DFT-LDA gives polar Pca2₁ HfO2 with cation-site fractions of 12.5% Sc and 12.5% Nb (zero external stress, one Hf24Sc4Nb4O64 SQS supercell, one domain, index 1 for the long axis and 3 for the polar axis, pointing along P relative to fluorite) (remark: not checked against measurements) a piezoelectric constant d33 of -2.3 pm/V, a piezoelectric constant d31 of -2.3 pm/V, a piezoelectric constant d32 of -2.0 pm/V, a piezoelectric constant d15 of -2.6 pm/V, a piezoelectric constant d24 of 8.1 pm/V and a piezoelectric constant d33,f of a clamped film (along c) of -3.76 pm/V.
transition-state theory on HSE06-D3(BJ)//r²SCAN+rVV10 gives the etch step CF4(g) → CF3 (on 1 O) + F (on 2 In) (CF4 breaking its C-F bond) on bare C-type (bixbyite) In2O3(111) (1.78 nm² surface cell) (remark: not checked against measurements) a log10 of the rate of crossing the barrier in s⁻¹ (from the gas at 1 Torr, per free site, 25 °C) of -34.1, a log10 of the rate of crossing the barrier in s⁻¹ (from the gas at 1 Torr, per free site, 250 °C) of -18.4, a log10 of the rate of crossing the barrier in s⁻¹ (from the gas at 1 Torr, per free site, 600 °C) of -9.9, a log10 of the rate constant of crossing the barrier in s⁻¹ (from the adsorbed state, 25 °C) of -27.4 and a log10 of the rate constant of crossing the barrier in s⁻¹ (from the adsorbed state, 250 °C) of -10.5.
optB88-vdW//r²SCAN+rVV10 gives the reaction [C4H9S]* + HfCl4 → Cl* + [C4H9S]HfCl3 at a full inhibitor layer of butanethiol (bound by BuSH + OH* → C4H9S* + H2O; 3.3 per nm²), less one molecule per cell, on amorphous HfO2 with 6.7 OH per nm² (1.19 nm² cell) (remark: not checked against measurements; one patch of a glass that a learned potential made; the separated products may be too high) a reaction energy (from the separated reactants to the separated products) of 0.67 eV.
PBE0-D3(BJ)//ωB97X-D3(BJ) predicts that dissociative electron attachment to gas-phase SiF2Br2 yielding SiFBr2⁻ + F (remark: not checked against measurements) has a thermochemical threshold energy at 0 K of 3.49 eV.
r²SCAN+rVV10 gives In-doped wurtzite AlN with In on 33.3% of cation sites ((0001) film, -1% biaxial strain, one Al32In16N48 SQS) a mean Bader charge of Al of 2.49 e, a mean Bader charge of In of 1.55 e and a mean Bader charge of N of -2.18 e.
r²SCAN predicts that TaN (space group P-6m2) (WC-type structure, in compression along [2-1-10], other stresses relaxed) (remark: not checked against measurements; approximate; only a few wavevectors were tested) has a true stress at the first instability (an elastic one) of 259.3 GPa and an engineering compressive strain at the first instability of 20.9 %.
B2GP-PLYP-D3(BJ)//ωB97X-D3(BJ) predicts that the gas-phase dissociation ZnH(hmds) → ZnH + hmds (hmds: bis(trimethylsilyl)amido) (remark: not checked against measurements) has a bond dissociation energy at 0 K of 4.17 eV.
HSE06 on r²SCAN+rVV10 geometries predicts that a substrate-free ZrO2 film 6 cation layers thick, cut parallel to the (100) plane of the antipolar Pbca crystal (Miller indices referred to a 10.1 × 5.3 × 5.1 Å cell, 1 H2O adsorbed per 27 Å² surface cell on each side) (remark: not checked against measurements; sensitive to the arrangement of H; the k-mesh can miss a band edge) has an ionisation energy (mean of both faces) of 7.65 eV, an electron affinity (mean of both faces) of 2.24 eV and a calculated band gap (counting any surface states) of 5.41 eV.
PBE0-D3(BJ)//ωB97X-D3(BJ) gives the gas-phase dissociative electron attachment e⁻ + AlH(NHtBu) → AlH + NHtBu⁻ (remark: not checked against measurements) a thermochemical threshold energy at 0 K of 2.25 eV.
optB88-vdW//rev-vdW-DF2 predicts that cyclo[CCH(O)CH2CH2CCHCH2CH]* → cyclo[CCH(O)CH2CH2CCHCHCH]* + H* on Rh(211) (remark: the same calculation in rev-vdW-DF2 missed its lab check) has an activation barrier from the adsorbed reactant of 0.55 eV.
ωB97X-D3(BJ) gives gaseous NbOF2⁻ (singlet, anion of: difluorooxoniobium) a zero-point energy of 0.166 eV.
DD-RSH-CAM gives a substitutional erbium impurity at the lanthanum site in hexagonal La2O3 (space group P-3m1) (remark: r2SCAN misplaces the host's 4f levels; the carriers may be the host's own; a charge may not be stable; the host's gap may be too wide) a transition level above valence band (+2/0) of 1.76 eV and a transition level below conduction band (+2/0) of 4.52 eV.
r²SCAN+rVV10//PBE0-D3(BJ) gives the gas-phase reaction CH2CHCHCO → CH2CHCH + CO (remark: not checked against measurements; a species has a lower, rearranged form) a reaction enthalpy at 298 K of 278.7 kJ/mol.
r²SCAN+rVV10 predicts that w-AlN:Y with Y at 8.33% of cation sites, located in every other (0001) cation plane (Al44Y4N48 supercell, cell relaxed to zero stress, no domain walls) (remark: this method missed its lab check) has a piezoelectric constant d33 of 6.5 pm/V, a piezoelectric constant d31 of -2.7 pm/V, a piezoelectric constant d15 of -3.5 pm/V and a piezoelectric constant d33,f of a clamped film (along c) of 4.67 pm/V.
GGA-PBEsol gives Al,Ti-codoped polar orthorhombic (Pca2_1) HfO2 with Al on 6.25% and Ti on 3.12% of the cation sites and compensating vacancies on 1.56% of the O sites (zero stress, one Hf29Al2TiO63 SQS supercell, coherent switching, oxygen moving across the cation planes, Pbcm pathway) (remark: the same calculation in r2SCAN+rVV10 missed its lab check; real films switch at far lower fields) an intrinsic coercive field from the path's steepest slope (forward) of 18.1 MV/cm and an intrinsic coercive field from the path's steepest slope (backward) of 15.4 MV/cm.
r²SCAN+rVV10 predicts that the reaction [C5H13O2Si]* + Ru(dmbd)(CO)3 → [C5H13O2Si]Ru(dmbd)(CO)2* + CO (Ru(dmbd)(CO)3 = tricarbonyl(2,3-dimethylbutadiene)ruthenium) at a full inhibitor layer of trimethoxy(propyl)silane (bound by Si(nPr)(OMe)3 + H* → SiC5H13O2* + CH4O; 2.8 per nm²) on amorphous SiO2 surface with an OH density of 4.1 nm⁻² (1.45 nm² supercell) (remark: not checked against measurements; one patch of a glass that a learned potential made; the slab has a lower form) has a transition-state energy (relative to the separated reactants) of 1.38 eV, an activation barrier (from the adsorbed state) of 1.98 eV, a reaction energy (from the separated reactants to the adsorbed products) of 1.34 eV and a reaction energy (from the separated reactants to the separated products) of 1.45 eV.